DFT results

r2SCAN gives Mn2OSe (Fdd2) a conduction-band effective mass of 0.36 m0.

LDA predicts that CaSnAs2 (I-42d) has a conduction-band effective mass of 0.14 m0.

PBEsol+D3(BJ) gives GaPS2TeSe (P1) a conduction-band effective mass of 0.85 m0.

r2SCAN predicts that In5GaNP4As (R3) has a conduction-band effective mass of 0.05 m0.

TASK gives CsSr2O6I (R3) a conduction-band effective mass of 1.38 m0.

PBEsol gives Ba2AgAs (R3m) a conduction-band effective mass of 0.38 m0.

GLLB-SC gives HfTiSi2S8 (I-4m2) a conduction-band effective mass of 2.15 m0.

r2SCAN predicts that CdSnS3 (Pnma) (remark: doubtful: the gap is so narrow that the bands may be inverted) has a conduction-band effective mass of 0.08 m0.

PBEsol gives Ba4YLu3O10 (C2) a conduction-band effective mass of 0.47 m0.

LDA gives half-Heusler TiRhBi a conduction-band effective mass of 0.63 m0.

PBEsol predicts that Ba2Nb2O7 (C2/m) (remark: doubtful) has a conduction-band effective mass of 0.59 m0.

PBEsol gives BeCu2GeS4 (I-42m) (remark: doubtful) a conduction-band effective mass of 0.40 m0.

r2SCAN predicts that In7P5As2 (R3m) has a conduction-band effective mass of 0.05 m0.

PBEsol gives Hf2HgI2Br2 (C2/m) a conduction-band effective mass of 0.43 m0.

PBEsol gives K3PS3 (R3m) (remark: doubtful) a conduction-band effective mass of 1.10 m0.

optPBE-vdW predicts that AlSnTe3 (P-31m) has a conduction-band effective mass of 0.08 m0.

r2SCAN+rVV10 gives ScYN2 (Pmmn) (remark: doubtful) a conduction-band effective mass of 0.22 m0.

r2SCAN predicts that Rb2LiAlF6 (P-3m1) has a conduction-band effective mass of 0.53 m0.

TASK gives MgSeO4 (magnesium selenate) (I-4) a conduction-band effective mass of 0.99 m0.

vdW-DF2 gives Rb2Ra2O3 (C2/m) a conduction-band effective mass of 0.30 m0.

r2SCAN gives CdSnGeO5 (C2/c) a conduction-band effective mass of 0.27 m0.

r2SCAN predicts that PbCd2Se3 (Imm2) has a conduction-band effective mass of 0.40 m0.

SCAN predicts that Ba2Ag2SeTeH2 (P4mm) has a conduction-band effective mass of 0.25 m0.

r2SCAN gives BaYAgSTe2 (Cmcm) a conduction-band effective mass of 0.48 m0.

r2SCAN+D3(BJ) predicts that ordered GaTe0.5Se0.5 (Pm) (remark: doubtful) has a conduction-band effective mass of 0.28 m0.

HLE17 gives SnPbCl2I2 (P-1) a conduction-band effective mass of 0.58 m0.

r2SCAN+D3(BJ) predicts that GaAlSe3 (Cmc21) has a conduction-band effective mass of 0.39 m0.

LDA predicts that Ga4Se3STe2 (Cm) has a conduction-band effective mass of 0.31 m0.

PBEsol predicts that SrCdWMoO8 (I-4) has a conduction-band effective mass of 0.95 m0.

r2SCAN+D3(BJ) predicts that Cs4Na2AsP (P-6m2) has a conduction-band effective mass of 0.19 m0.

LDA gives Na3IF2 (P-3m1) a conduction-band effective mass of 0.42 m0.

r2SCAN gives LiHgBiF6 (P3) a conduction-band effective mass of 1.73 m0.